Calculated properties

crystal, system, functional, remark, result
α-cristobalite SiO₂(101) slab with 4.9 single Si–OH groups per square nanometer of surface, "reaction O-Si(NCO)3* + H2O → O-Si(NCO)2(OH)* + HNCO (co-reactant's ligand exchange; following O-H* + Si(NCO)4 → O-Si(NCO)3* + HNCO; the grafted Si is bonded to one O of the surface), A_cell = 1.63 nm²", transition-state theory on r²SCAN+rVV10, this method missed its lab check on barriers, "log10 of the rate of crossing the barrier in s⁻¹ (from the gas at 1 Torr, per free site, 100 °C) -1.6; log10 of the rate of crossing the barrier in s⁻¹ (from the gas at 1 Torr, per free site, 200 °C) -1.2; log10 of the rate of crossing the barrier in s⁻¹ (from the gas at 1 Torr, per free site, 300 °C) -0.9; log10 of the rate of crossing the barrier in s⁻¹ (from the gas at 1 Torr, per free site, 400 °C) -0.8; log10 of the rate constant of crossing the barrier in s⁻¹ (from the adsorbed state, 100 °C) -0.1; log10 of the rate constant of crossing the barrier in s⁻¹ (from the adsorbed state, 200 °C) 2.3"
β-Si₃N₄(0001) terminated with 6.0 NH₂/nm² and 6.0 NH/nm², "etch step (*N)2SiF2 + HF(g) → (*N)SiF3 + *NH (HF breaking the Si-N back bond; once the site has reacted with 1 HF; the site also has a dative bond to *NH2), 1.50 nm² slab cell", transition-state theory on ωB97M-V//r²SCAN+rVV10, r2SCAN+rVV10 missed its lab check on barriers; a higher saddle may lie on the way, "log10 of the rate of crossing the barrier in s⁻¹ (from the gas at 1 Torr, per free site, 250 °C) -0.8; log10 of the rate of crossing the barrier in s⁻¹ (from the gas at 1 Torr, per free site, 600 °C) 0.5; log10 of the rate constant of crossing the barrier in s⁻¹ (from the adsorbed state, 25 °C) -5.3; log10 of the rate constant of crossing the barrier in s⁻¹ (from the adsorbed state, 250 °C) 2.4; log10 of the rate constant of crossing the barrier in s⁻¹ (from the adsorbed state, 600 °C) 6.5"
"Si0.5Ge0.5(100)-(2×1), with one Cl on each dimer atom", "etch step (*Si)2GeCl2 + HCl(g) → (*Si)GeCl3 + *SiH (HCl breaking the Ge-Si back bond; once the site has reacted with 1 HCl), at the Ge that starts bonded to Cl at 2.17, Cl at 2.19, Si at 2.41 and Si at 2.43 Å, whose 2.43 Å bond breaks, 1.22 nm² cell", transition-state theory on HSE06-D3(BJ)//r²SCAN+rVV10 with a CCSD(T) cluster correction, r2SCAN+rVV10 missed its lab check on barriers; includes the strain of a crowded layer; one random arrangement of the alloy, "log10 of the rate of crossing the barrier in s⁻¹ (from the gas at 1 Torr, per free site, 25 °C) -32.2; log10 of the rate of crossing the barrier in s⁻¹ (from the gas at 1 Torr, per free site, 250 °C) -17.2; log10 of the rate of crossing the barrier in s⁻¹ (from the gas at 1 Torr, per free site, 600 °C) -9.1; log10 of the rate constant of crossing the barrier in s⁻¹ (from the adsorbed state, 25 °C) -26.1; log10 of the rate constant of crossing the barrier in s⁻¹ (from the adsorbed state, 250 °C) -10.1"
bare monoclinic WO₃(001), "reaction MeOH → OMe* + H* (dissociative adsorption), in-plane supercell area 1.08 nm²", transition-state theory on ωB97M-V//r²SCAN+rVV10, r2SCAN+rVV10 missed its lab check on barriers; the saddle may be that of another motion, "log10 of the rate of crossing the barrier in s⁻¹ (from the gas at 1 Torr, per free site, 300 °C) 0.9; log10 of the rate of crossing the barrier in s⁻¹ (from the gas at 1 Torr, per free site, 400 °C) 0.9; log10 of the rate constant of crossing the barrier in s⁻¹ (from the adsorbed state, 100 °C) -3.8; log10 of the rate constant of crossing the barrier in s⁻¹ (from the adsorbed state, 200 °C) -0.3; log10 of the rate constant of crossing the barrier in s⁻¹ (from the adsorbed state, 300 °C) 2.0; log10 of the rate constant of crossing the barrier in s⁻¹ (from the adsorbed state, 400 °C) 3.6"
InP(110) at zero adsorbate coverage, "etch step CHF3(g) → CHF2 (on 1 P) + F (on 1 In) (CHF3 breaking its C-F bond), 1.47 nm² slab cell", transition-state theory on HSE06-D3(BJ)//r²SCAN+rVV10, not checked against measurements, "log10 of the rate of crossing the barrier in s⁻¹ (from the gas at 1 Torr, per free site, 25 °C) -18.4; log10 of the rate of crossing the barrier in s⁻¹ (from the gas at 1 Torr, per free site, 250 °C) -9.8; log10 of the rate of crossing the barrier in s⁻¹ (from the gas at 1 Torr, per free site, 600 °C) -4.9; log10 of the rate constant of crossing the barrier in s⁻¹ (from the adsorbed state, 25 °C) -13.0; log10 of the rate constant of crossing the barrier in s⁻¹ (from the adsorbed state, 250 °C) -2.4; log10 of the rate constant of crossing the barrier in s⁻¹ (from the adsorbed state, 600 °C) 3.2"
Si(111) with a single hydrogen atom chemisorbed on each first-layer silicon atom, "etch step H2O2(g) → H2O (near the surface, with no covalent bond to it) + O (on a further Si), with the surface's Si-Si parted, and Si-H formed (the first reaction of H2O2 near the Si-Si back bond of (*Si)3Si(OH)), A_cell = 1.15 nm²", transition-state theory on rev-vdW-DF2//r²SCAN+rVV10, r2SCAN+rVV10 missed its lab check on barriers; another bond may react more easily, "log10 of the rate of crossing the barrier in s⁻¹ (from the gas at 1 Torr, per free site, 25 °C) -0.8; log10 of the rate of crossing the barrier in s⁻¹ (from the gas at 1 Torr, per free site, 250 °C) 0.3; log10 of the rate of crossing the barrier in s⁻¹ (from the gas at 1 Torr, per free site, 600 °C) 1.0; log10 of the rate constant of crossing the barrier in s⁻¹ (from the adsorbed state, 25 °C) 4.0; log10 of the rate constant of crossing the barrier in s⁻¹ (from the adsorbed state, 250 °C) 7.6; log10 of the rate constant of crossing the barrier in s⁻¹ (from the adsorbed state, 600 °C) 9.6"
HfF4(100), "ligand transfer F* + TiCl4 → Cl* + TiFCl3, which hands Cl to a top Hf atom (originally bonded to 6 F; already with 2 Cl in place of as many F), 1.52 nm² cell", transition-state theory on ωB97M-V//r²SCAN+rVV10, r2SCAN+rVV10 missed its lab check on barriers; a higher saddle may lie on the way; other bonds change too; the barrier may be largely the molecule's release from another site; the products lie above the transition state; the saddle may be that of another motion, "log10 of the rate of crossing the barrier in s⁻¹ (from the gas at 1 Torr, per free site, 150 °C) 3.0; log10 of the rate of crossing the barrier in s⁻¹ (from the gas at 1 Torr, per free site, 250 °C) 2.4; log10 of the rate of crossing the barrier in s⁻¹ (from the gas at 1 Torr, per free site, 350 °C) 2.0; log10 of the rate constant of crossing the barrier in s⁻¹ (from the adsorbed state, 150 °C) 4.2; log10 of the rate constant of crossing the barrier in s⁻¹ (from the adsorbed state, 250 °C) 5.8; log10 of the rate constant of crossing the barrier in s⁻¹ (from the adsorbed state, 350 °C) 6.9"
Ge(111) terminated with one H per outermost Ge atom, "etch step I2(g) → I (on its neighbour I) + I (on the site's own Ge), with the surface's Ge-I parted (the first reaction of I2 near the Ge-Ge back bond of (*Ge)GeI3; once the site has reacted with 2 HI), 1.25 nm² slab cell", transition-state theory on RPBE//r²SCAN+rVV10, r2SCAN+rVV10 missed its lab check on barriers; another bond may react more easily, "log10 of the rate of crossing the barrier in s⁻¹ (from the gas at 1 Torr, per free site, 25 °C) -5.6; log10 of the rate of crossing the barrier in s⁻¹ (from the gas at 1 Torr, per free site, 250 °C) -2.1; log10 of the rate of crossing the barrier in s⁻¹ (from the gas at 1 Torr, per free site, 600 °C) -0.1"
"fluorinated α-Al2O3(0001), with 10.2 F per nm²", "ligand transfer F* + HI → I* + HF, which hands I to a top Al atom (originally bonded to 2 O and 2 F), 1.37 nm² cell", transition-state theory on r²SCAN+rVV10, this method missed its lab check on barriers; a lower path may exist; the products lie above the transition state; the starting site has a lower form, "log10 of the rate of crossing the barrier in s⁻¹ (from the gas at 1 Torr, per free site, 150 °C) 1.1; log10 of the rate of crossing the barrier in s⁻¹ (from the gas at 1 Torr, per free site, 250 °C) 1.3; log10 of the rate of crossing the barrier in s⁻¹ (from the gas at 1 Torr, per free site, 350 °C) 1.6; log10 of the rate constant of crossing the barrier in s⁻¹ (from the adsorbed state, 150 °C) 7.6; log10 of the rate constant of crossing the barrier in s⁻¹ (from the adsorbed state, 250 °C) 8.5; log10 of the rate constant of crossing the barrier in s⁻¹ (from the adsorbed state, 350 °C) 9.1"
otherwise clean (10-10)-oriented AlN surface, "reaction SiH4(g) + NH2* → NH(SiH3)* + H2(g) (exchange with a surface group; the two bonds swap partners) at a surface Al atom, H adsorbed on a neighbouring N atom, 1.23 nm² slab cell", transition-state theory on ωB97M-V//r²SCAN+rVV10, not checked against measurements; other bonds change too, "log10 of the rate of crossing the barrier in s⁻¹ (from the gas at 1 Torr, per free site, 1100 °C) -2.3; log10 of the rate of crossing the barrier in s⁻¹ (from the gas at 1 Torr, per free site, 1350 °C) -1.6; log10 of the rate of crossing the barrier in s⁻¹ (from the gas at 1 Torr, per free site, 1600 °C) -1.1; log10 of the rate constant of crossing the barrier in s⁻¹ (from the adsorbed state, 1100 °C) 7.1; log10 of the rate constant of crossing the barrier in s⁻¹ (from the adsorbed state, 1350 °C) 8.0"
"TiN(100) surface, no adsorbates or surface termination groups", "reaction B2H6 → H* + B2H5* (dissociative adsorption), in-plane supercell area 1.16 nm²", transition-state theory on r²SCAN+rVV10, this method missed its lab check on barriers; a lower path may exist, "log10 of the rate of crossing the barrier in s⁻¹ (from the gas at 1 Torr, per free site, 100 °C) -10.6; log10 of the rate of crossing the barrier in s⁻¹ (from the gas at 1 Torr, per free site, 200 °C) -8.0; log10 of the rate of crossing the barrier in s⁻¹ (from the gas at 1 Torr, per free site, 300 °C) -6.2; log10 of the rate of crossing the barrier in s⁻¹ (from the gas at 1 Torr, per free site, 400 °C) -4.9; log10 of the rate constant of crossing the barrier in s⁻¹ (from the adsorbed state, 100 °C) -6.3; log10 of the rate constant of crossing the barrier in s⁻¹ (from the adsorbed state, 200 °C) -2.2"
uncovered InAs (110) crystal face, "etch step CH3F(g) → CH3 (on 1 As) + F (on 1 In) (CH3F breaking its C-F bond), A_cell = 1.57 nm²", transition-state theory on rev-vdW-DF2//r²SCAN+rVV10, not checked against measurements, "log10 of the rate of crossing the barrier in s⁻¹ (from the gas at 1 Torr, per free site, 25 °C) -3.5; log10 of the rate of crossing the barrier in s⁻¹ (from the gas at 1 Torr, per free site, 250 °C) -1.2; log10 of the rate of crossing the barrier in s⁻¹ (from the gas at 1 Torr, per free site, 600 °C) 0.3; log10 of the rate constant of crossing the barrier in s⁻¹ (from the adsorbed state, 25 °C) 0.8; log10 of the rate constant of crossing the barrier in s⁻¹ (from the adsorbed state, 250 °C) 5.1; log10 of the rate constant of crossing the barrier in s⁻¹ (from the adsorbed state, 600 °C) 7.4"